wurtzite aluminum nitride (P6₃mc, hexagonal), titanium substituting for aluminum paired with germanium substituting for aluminum (Ti_Al–Ge_Al), charge +1, spin 1/2, about Cs symmetry, nucleus: N with 3 Al at 1.85 to 1.89 Å and 1 Ti at 2.03 Å, 2.03 Å from the atom with the most spin; HSE06; principal ¹⁴N hyperfine value (smallest in size) 1.05 MHz; principal ¹⁴N hyperfine value (middle in size) -3.15 MHz; principal ¹⁴N hyperfine value (largest in size) -3.65 MHz; core-polarization part of the isotropic ¹⁴N hyperfine coupling -0.59 MHz
magnesium oxide (Fm3̄m, cubic), magnesium-site vacancy paired with nitrogen substituting for oxygen (V_Mg–N_O), charge 0, spin 1/2, about Cs symmetry, nucleus: N with 1 O at 1.42 Å and 3 Mg at 2.10 to 2.21 Å, part of the defect and with the most spin; HSE06 (remark: this charge is never the stable one); principal ¹⁴N hyperfine value (smallest in size) -2.20 MHz; principal ¹⁴N hyperfine value (middle in size) -3.69 MHz; principal ¹⁴N hyperfine value (largest in size) 103 MHz; core-polarization part of the isotropic ¹⁴N hyperfine coupling -34.5 MHz
sinoite (disilicon dinitride oxide), oxygen antisite on the nitrogen site paired with boron substituting for silicon (O_N–B_Si), charge -1, spin 1/2, about C1 symmetry, nucleus: N with 1 B at 1.54 Å and 2 Si at 1.70 to 1.71 Å, 1.54 Å from the atom with the most spin; HSE06 (remark: this charge is never the stable one); principal ¹⁴N hyperfine value (smallest in size) 10.6 MHz; principal ¹⁴N hyperfine value (middle in size) 10.8 MHz; principal ¹⁴N hyperfine value (largest in size) 18.2 MHz; core-polarization part of the isotropic ¹⁴N hyperfine coupling -1.81 MHz
beta-Si3N4 (P63/m), Pd on Si's site, charge -2, spin 1, about Cs symmetry, nucleus: N with 2 Si at 1.62 to 1.64 Å and 1 Pd at 2.03 Å, 2.03 Å from the atom with the most spin, mean of 2 alike; HSE06; principal ¹⁴N hyperfine value (smallest in size) 1.81 MHz; principal ¹⁴N hyperfine value (middle in size) 3.93 MHz; principal ¹⁴N hyperfine value (largest in size) 7.68 MHz; core-polarization part of the isotropic ¹⁴N hyperfine coupling -2.23 MHz
BN (F-43m), C on B's site next to a vacancy of B, charge 0, spin 1, about Cs symmetry, nucleus: N with 3 B at 1.51 to 1.52 Å, with the most spin; HSE06; principal ¹⁴N hyperfine value (smallest in size) 10.8 MHz; principal ¹⁴N hyperfine value (middle in size) 11.2 MHz; principal ¹⁴N hyperfine value (largest in size) 54.7 MHz; core-polarization part of the isotropic ¹⁴N hyperfine coupling -14.5 MHz
zinc-blende GaP (F-43m), N on P's site next to a vacancy of Ga, charge -1, spin 1, about C3v symmetry, nucleus: N with 3 Ga at 1.91 Å, part of the defect, 4.12 Å from the atom with the most spin; HSE06; principal ¹⁴N hyperfine value (smallest in size) -0.39 MHz; principal ¹⁴N hyperfine value (middle in size) -0.39 MHz; principal ¹⁴N hyperfine value (largest in size) -0.41 MHz; core-polarization part of the isotropic ¹⁴N hyperfine coupling -0.09 MHz
wurtzite gallium nitride (P6₃mc, hexagonal), magnesium substituting for gallium paired with fluorine substituting for nitrogen (Mg_Ga–F_N), charge 0, spin 1/2, about C1 symmetry, nucleus: N with 4 Ga at 1.93 to 1.95 Å, 1.95 Å from the atom with the most spin; HSE06 (remark: this charge is never the stable one); principal ¹⁴N hyperfine value (smallest in size) 30.2 MHz; principal ¹⁴N hyperfine value (middle in size) 30.5 MHz; principal ¹⁴N hyperfine value (largest in size) 40.9 MHz; core-polarization part of the isotropic ¹⁴N hyperfine coupling -2.96 MHz
monoclinic ZrO2 (P21/c), N on O's site next to Si on Zr's site, charge 0, spin 1/2, on the O site with 4 Zr at a mean 2.21 Å, about C1 symmetry, nucleus: N with 1 Si at 1.77 Å and 3 Zr at 2.42 to 2.86 Å, part of the defect and with the most spin; HSE06 (remark: this charge is never the stable one); principal ¹⁴N hyperfine value (smallest in size) -9.97 MHz; principal ¹⁴N hyperfine value (middle in size) -11.3 MHz; principal ¹⁴N hyperfine value (largest in size) 97.4 MHz; core-polarization part of the isotropic ¹⁴N hyperfine coupling -36.8 MHz
α-alumina (R3̄c, rhombohedral), nitrogen substituting for oxygen paired with hafnium substituting for aluminum (N_O–Hf_Al), charge +1, spin 1/2, about C1 symmetry, nucleus: N with 3 Al at 1.91 to 2.06 Å and 1 Hf at 2.16 Å, part of the defect and with the most spin; HSE06; principal ¹⁴N hyperfine value (smallest in size) -15.5 MHz; principal ¹⁴N hyperfine value (middle in size) -15.8 MHz; principal ¹⁴N hyperfine value (largest in size) 97.8 MHz; core-polarization part of the isotropic ¹⁴N hyperfine coupling -37.3 MHz